First-principles data

formula & symmetry & system & method & remark & result \\
\hline
monoclinic ScSb$_{3}$Se$_{3}$Te$_{3}$ & Cm & neutral Se self-interstitial (Se$_{\mathrm{i}}$), supercell of 30 atoms & HSE06+D3 & - & max. displacement of host atoms 0.832 Å \\
orthorhombic RhPt$_{5}$(100) slab & Cmmm & 9.7 Å thin film & HSE & doubtful: it includes the strain energy of another functional's geometry & specific surface energy 2.11 J m⁻² \\